compound; space group; system; method; remark; energy of substitution [eV]
Zr5InPb3; P6_3/mcm; Hg incorporated on the In sublattice (Hg_{In}), on 1 of 4 sublattice sites; r2SCAN meta-GGA; -; 0.14
Ca3Al3Si2TaO14; P321; Cd substituting for Al, 1 in 9; DFT (PBEsol); -; 7.42
Li2CdSiO4; Pmn2_1; In incorporated on the Si sublattice (In_{Si}), on 1 of 4 sublattice sites; MACE-MPA-0+D3(BJ) (machine-learned potential); -; 6.77
In4Al3As2Sb5; Cm; Zn incorporated on the Al sublattice (Zn_{Al}) (next to 4 Sb), on 1 of 9 sublattice sites; r2SCAN meta-GGA; -; 0.64
Mg2TiIr5B2; P4/mbm; Ag incorporated on the Ir sublattice (Ag_{Ir}) (4-fold site), on 1 of 20 sublattice sites; r2SCAN meta-GGA; -; 2.38
TiAg2; P6/mmm; Cd incorporated on the Ag sublattice (Cd_{Ag}), on 1 of 18 sublattice sites; HSE06 hybrid DFT; doubtful: the cells may differ in a second way, such as a distortion that only some of them made, so their differences needn't come from the stated change; -0.46
Cu2CdSiS3Se; Cm; As incorporated on the S sublattice (As_{S}) (site 1 of 2), on 1 of 12 sublattice sites; MACE-MPA-0 (machine-learned potential); -; 1.31
Sr4TiCoO8; Cmmm; N incorporated on the O sublattice (N_{O}) (next to 1 Co), on 1 of 16 sublattice sites; r2SCAN meta-GGA; -; 4.17
TaMoFe4; F-43m; Re substituting for Mo, 1 in 4; SevenNet-0 (machine-learned potential); -; 0.12
zinc-blende MgSe; F-43m; Nb substituting for Mg, 1 in 27; DFT (PBEsol); -; 4.04
Mg6PtGa2; P31m; Pb incorporated on the Mg sublattice (Pb_{Mg}) (13-fold site), on 1 of 36 sublattice sites; HSE06 hybrid DFT; doubtful; 0.47
TaIr; Pmma; Mo incorporated on the Ta sublattice (Mo_{Ta}) (site 2 of 2), on 1 of 12 sublattice sites; HSE06 hybrid DFT; -; 0.50
TiMo3S5Se3; Cm; Sb incorporated on the Mo sublattice (Sb_{Mo}) (site 3 of 3), on 1 of 6 sublattice sites; HSE06+D3(BJ); -; 4.18
NaMnO4; P2_1/c; Fe incorporated on the Mn sublattice (Fe_{Mn}), on 1 of 4 sublattice sites; r2SCAN meta-GGA; -; 2.94
Ni5Al2Ge; C2/m; Si incorporated on the Al sublattice (Si_{Al}), on 1 of 8 sublattice sites; DFT (PBEsol); -; -0.03
ordered In0.4Ga0.6P0.6As0.4; Cm; Cd incorporated on the Ga sublattice (Cd_{Ga}) (site 2 of 3), on 1 of 9 sublattice sites; OFR2; doubtful; 0.91